First-principles data

Task: estimate the r²SCAN result for TaIrCoAl (space group R3m, No. 160) ((110)-plane biaxial strain: -2%).
Answer: strain normal to the (110) plane 1.580 %

Q: What does HSE06 give for Lu3Zr (space group Pm-3m, No. 221)?
A: The energy of formation is 0.14 eV per atom.

Q: What does PBEsol+DMFT give for ordered Zr0.25Ti0.75C (space group Cmmm, No. 65)?
A: The calculated band gap is 0.00 eV.

Task: estimate the r²SCAN result for Y4NbV3Si4 (space group I-42m, No. 121) (cell parameters taken from Sc4NbV3Si4) (remark: without LO-TO splitting).
Answer: top optical phonon 415 cm⁻¹

Q: What does r²SCAN give for Al2B5N6P (space group R3m, No. 160)?
A: The density is 3.304 g/cm³, the mean distance to the nearest neighbour is 1.629 Å, the lattice constant a is 2.825 Å, the lattice constant c is 48.65 Å and the mean distance from the Al site to its 4 nearest neighbours is 1.811 Å.

Q: What does r²SCAN give for ScHf2B6 (space group P6/mmm, No. 191)?
A: The resistivity at 300 K is 6.0 μΩ cm.

Q: What does PET-OMAD-S (machine-learned potential) give for Li3BiS4 (space group I-42m, No. 121)?
A: The energy of formation is -0.74 eV per atom.

Task: estimate the PET-OMat-S (machine-learned potential) result for AlBN2 (space group R3m) (+0.75% uniaxial strain along [0001]).
Answer: volume 8.3 Å³ per atom

Q: What does GAM give for Lu3Ag2Al (space group P-3m1, No. 164) (cell parameters taken from Y3Ag2Al)?
A: The density of states within about 0.2 eV of the Fermi level is 0.764 states/eV per atom.

Task: estimate the HSE06 result for TiMoGe2Si2 (space group F222, No. 22).
Answer: volume 14.4 Å³ per atom

Task: estimate the SevenNet-0+D3(BJ) (machine-learned potential) result for HgIn4Sb4S (space group R3m).
Answer: elastic constant C44 6.52 GPa, Poisson's ratio (Hill average) 0.402, longitudinal speed of sound in a polycrystal 2.973 km/s, transverse speed of sound in a polycrystal 1.204 km/s and elastic Debye temperature 126.0 K

Q: What does PET-MAD-S 1.6 (machine-learned potential) give for ordered K0.5Na0.5AgSe (space group P-3m1, No. 164)?
A: The energy of formation is -0.78 eV per atom.